Q: What does r2SCAN give for MoSi2 (C11b) (211) twin boundary with Al on Si sites (one solute atom per 0.85 nm²) (remark: not checked against measurements)?
A: The segregation energy at the most stable site, relative to a substitutional site in bulk MoSi2 (negative = favorable segregation) is -0.67 eV.